crystal & symmetry & method & result \\
\hline
ZrGeTe$_4$ & Cmc2$_1$ & r2SCAN and r2SCAN+rVV10 & electronic dielectric constant 13.5; ε$_0$ − ε$_∞$ 3.18; n 3.67; n$_{max}$ − n$_{min}$ 0.785; optical reflectivity at photon energies below E$_g$ 0.327; electronic polarisability 34.6 Å³ per formula unit \\
ordoñezite (ZnSb$_2$O$_6$) & - & HSE06 & electronic dielectric constant 3.98; n 1.99; n$_{max}$ − n$_{min}$ 0.090; optical reflectivity at photon energies below E$_g$ 0.110; electronic polarisability 12.1 Å³ per formula unit \\
Ba3ZnRu2O9 & P63/mmc & HSE06 & electronic dielectric constant 5.11; n 2.26; n$_{max}$ − n$_{min}$ 0.202; optical reflectivity at photon energies below E$_g$ 0.149; electronic polarisability 28.3 Å³ per formula unit \\
MnHfTiO$_6$ & P4$_2$nm & HSE06 & electronic dielectric constant 5.95; n 2.44; n$_{max}$ − n$_{min}$ 0.154; optical reflectivity at photon energies below E$_g$ 0.175; electronic polarisability 14.4 Å³ per formula unit \\
CaAg$_2$SiTe$_4$ & I$\bar{4}$2m & HSE06 & electronic dielectric constant 6.91; n 2.63; n$_{max}$ − n$_{min}$ 0.001; optical reflectivity at photon energies below E$_g$ 0.202; electronic polarisability 40.9 Å³ per formula unit \\
wurtzite MgTe & P63mc & HSE06 & electronic dielectric constant 4.98; n 2.23; n$_{max}$ − n$_{min}$ 0.022; optical reflectivity at photon energies below E$_g$ 0.145; electronic polarisability 9.10 Å³ per formula unit \\
SrV2O6 & Pnma & HSE06 & electronic dielectric constant 4.00; n 2.00; n$_{max}$ − n$_{min}$ 0.158; optical reflectivity at photon energies below E$_g$ 0.111; electronic polarisability 13.4 Å³ per formula unit \\
YAgOTe & P4/nmm & HSE06 & electronic dielectric constant 7.33; n 2.71; n$_{max}$ − n$_{min}$ 0.072; optical reflectivity at photon energies below E$_g$ 0.212; electronic polarisability 13.2 Å³ per formula unit \\